compound	symmetry	system	theory	energy relative to the unstrained cell [meV/atom]	mean in-plane stress, positive in tension [GPa]
CdIn2F4	I4/mmm	+1.2% biaxial strain parallel to (001)	r2SCAN+rVV10	1.641	1.339